## TiTaMoRh (110) surface (#216), slab thickness = 4.4 Å
optB88-vdW results
density of states within about 0.2 eV of the Fermi level: 0.761 states/eV per atom

## Nb2VC2, (001) slab, film thickness ~11 Å, plane indexed on the ordered lattice, Ta replacing the outermost V atoms
MS-B86bl results
density of states within about 0.2 eV of the Fermi level: 0.573 states/eV per atom

## Ni2HfGe2 (100) surface (#139), slab thickness = 7.6 Å
hybrid DFT (HSE06) results
density of states within about 0.2 eV of the Fermi level: 0.544 states/eV per atom

## LaIrIn2 (001) surface (#63), slab thickness = 8.1 Å
DFT (r2SCAN) results
density of states within about 0.2 eV of the Fermi level: 0.695 states/eV per atom

## LaHfGe3 (11-20) surface (#194), slab thickness = 9.6 Å
DFT (r2SCAN) results
density of states within about 0.2 eV of the Fermi level: 0.385 states/eV per atom

## Pt5Sn (100) surface (#12), slab thickness = 12.5 Å
DFT (PBEsol) results
density of states within about 0.2 eV of the Fermi level: 0.944 states/eV per atom

## FeCo2Pt3Ni2 (#99)
r2SCAN+rVV10 results
density of states within about 0.2 eV of the Fermi level: 0.751 states/eV per atom
spin polarisation near the Fermi level: -61.53 %
largest spin moment on one atom: 3.062 μB

## RuNi2Cu (11-20) surface (#187), slab thickness = 6.4 Å
hybrid DFT (HSE06) results
density of states within about 0.2 eV of the Fermi level: 0.557 states/eV per atom

## Mg2Sc2Ag3 (0001) surface (#166), slab thickness = 21.3 Å
DFT (r2SCAN) results
density of states within about 0.2 eV of the Fermi level: 0.609 states/eV per atom

## AgMnSe2 (P-3m1), (11-20) surface, 3.8 Å film
DFT (r2SCAN) results
remark: doubtful
density of states within about 0.2 eV of the Fermi level: 0.661 states/eV per atom

## IrAl3 (001) surface (#63), slab thickness = 8.4 Å
DFT (r2SCAN) results
density of states within about 0.2 eV of the Fermi level: 0.365 states/eV per atom

## AgInBi (F-43m), (110) surface, 9.6 Å film
DFT-LDA results
remark: doubtful
density of states within about 0.2 eV of the Fermi level: 0.602 states/eV per atom

## Ir2O2F3, (001) slab, film thickness ~11 Å, plane indexed on the ordered lattice, Cl replacing the outermost F atoms
DFT (r2SCAN) results
remark: doubtful: the cells may be in different spin or electronic states, so their differences needn't come from the stated change
density of states within about 0.2 eV of the Fermi level: 0.323 states/eV per atom

## SnZn2Sb2 (100) surface (#108), slab thickness = 12.5 Å
hybrid DFT (HSE06) results
density of states within about 0.2 eV of the Fermi level: 0.267 states/eV per atom

## Ti4NiGaN2 (P-6m2), (11-20) surface, 7.4 Å film
hybrid DFT (HSE06) results
density of states within about 0.2 eV of the Fermi level: 0.423 states/eV per atom

## Au2Cu3InSn6 (10-10) surface (#164), slab thickness = 7.4 Å
DFT (PBEsol) results
remark: doubtful
density of states within about 0.2 eV of the Fermi level: 0.400 states/eV per atom